Simulation summary

IrPt3Si4 in Pm was studied in PET-OMat-S (machine-learned potential), where its formation energy equals -0.7 eV per atom.

cubic ZrO2 in Fm-3m was studied in TPSS, where its mean electron effective mass equals 0.81 electron masses.

Within PBE+D3, Cd3BiPAs2 in P-6m2 (remark: doubtful: it includes the strain energy of another functional's geometry) is found to have a formation energy of 0.1 eV per atom.

Within LDA, AlScLa₂O₆ in R3̄, No. 148 (remark: doubtful) is found to have a mean electron effective mass of 2.34 electron masses.

ordered Mg₀.₂Zn₀.₈S in R3m, No. 160 was studied in PBE, where its static dielectric constant equals 9.

Zn₂SnMgO₄ in P4̄2m, No. 111 (under 4 GPa) was studied in PBE, where its volume equals 14 Å³ per atom.

Within SevenNet-0 (machine-learned potential), LaAlSc2O6 in P-3m1 is found to have an elastic constant C11 of 172.6 GPa, an elastic constant C12 of 186.0 GPa, an elastic constant C13 of 112.7 GPa, an elastic constant C33 of 220.3 GPa and an elastic constant C44 of 63.46 GPa.

HfSrSe₃ in Pm3̄m, No. 221 was studied in PBE, where its Poisson's ratio (Hill average) equals 0.291, its longitudinal speed of sound in a polycrystal equals 4.222 km/s, its transverse speed of sound in a polycrystal equals 2.291 km/s and its elastic Debye temperature equals 249.3 K.

Within LDA, WMo3Se8 in P-6m2 (+0.5% uniaxial strain along [1-100]) is found to have a calculated smallest direct gap of 1.348 eV.

InFeMo in I4mm, No. 107 was studied in PBE, where its density of states within about 0.2 eV of the Fermi level equals 0.725 states/eV per atom, its mean Fermi velocity equals 3.137 10⁵ m/s, its spin polarisation near the Fermi level equals 10.88 % and its largest spin moment on one atom equals 1.768 μB.

Within PET-MAD-S 1.6 (machine-learned potential), CuPt₃ in Pmmm, No. 47 (under 7.5 GPa) is found to have a lowest optical phonon at the zone centre (negative if imaginary) of 81.41 cm⁻¹.

Within WC, ZrTaCSi in R3m (on the lattice of TiTaCSi) is found to have a calculated band gap of 0.0 eV.

Al6PAs5 in P3m1 was studied in PET-OMat-S (machine-learned potential), where its bulk modulus equals 70 GPa.

Within WC, ordered AlP₀.₈As₀.₂ in Imm2, No. 44 (-3% [100] uniaxial strain, lateral dimensions fixed) (remark: doubtful) is found to have a mean electron effective mass of 0.32 electron masses.

Na4BaS2Br2 in P4/mmm (on the lattice of Na4BaS2I2) was studied in GW (G0W0 from PBE), where its calculated smallest direct gap equals 3.763 eV.

Within r2SCAN, Zn₂CdS₂Se in I4̄m2, No. 119 is found to have a calculated band gap of 1.9 eV.